Calculations on the gas-phase reaction AlMe2(iBu) → AlHMe2 + Me2C=CH2 with CCSD(T)//PBE0-D3(BJ) (remark: not checked against measurements) yield a heat of reaction at 298 K (ΔH, negative if exothermic) of 101.4 kJ/mol. Calculations on the gas-phase silylation Ni(acac)2 + Si2H6 → Ni(SiH3)(acac) + SiH3OC(CH3)(CHC(CH3)(O)) (acac: acetylacetonate) with r2SCAN-D4//ωB97X-D3(BJ) (remark: not checked against measurements; a ground state's spin is unsure) yield a heat of reaction ΔH at 298 K of 109.3 kJ/mol. With optB88-vdW//PBE0-D3(BJ), we obtain for the gas-phase reaction Mo(C6H6)2 → Mo(C6H6) + C6H6 (remark: not checked against measurements) a ΔH_rxn at 298 K of 336.2 kJ/mol. With PW6B95-D3(BJ)//ωB97X-D3(BJ), we obtain for the gas-phase oxygen transfer Pt(CH3)2(cod) + N2O → PtO(CH3)2(cod) + N2 (cod: 1,5-cyclooctadiene) (remark: the same calculation in ωB97M-V missed its lab check on transition metals' reaction enthalpies; a species has a lower, rearranged form) a heat of reaction ΔH at 298 K of 63.8 kJ/mol. Calculations on the gas-phase reaction Ta(OMe)5 + H2O → Ta(OH)(OMe)4 + MeOH with ωB97M-V//PBE0-D3(BJ) (remark: not checked against measurements) yield a heat of reaction at 298 K (ΔH, negative if exothermic) of 5.9 kJ/mol, a reaction Gibbs free energy at 298 K and 1 bar of 4 kJ/mol, a reaction Gibbs free energy at 500 K and 1 bar of 1 kJ/mol and a reaction Gibbs free energy at 700 K and 1 bar of -2 kJ/mol. Calculations on the gas-phase reaction Ti(OMe)3(OEt) → TiH(OMe)3 + MeCHO with r2SCAN-D4//PBE0-D3(BJ) (remark: not checked against measurements) yield a heat of reaction at 298 K (ΔH, negative if exothermic) of 220.5 kJ/mol. Calculations on the gas-phase protolysis WF6 + CH3OH → W(CH3O)F5 + HF with CCSD(T)//ωB97X-D3(BJ) (remark: the same calculation in ωB97M-V missed its lab check on transition metals' reaction enthalpies) yield a heat of reaction ΔH at 298 K of -27.5 kJ/mol. Calculations on the gas-phase reaction WI6 + NH3 → WI5(NH2) + HI with CCSD(T)//PBE0-D3(BJ) (remark: not checked against measurements) yield a heat of reaction at 298 K (ΔH, negative if exothermic) of -6.0 kJ/mol.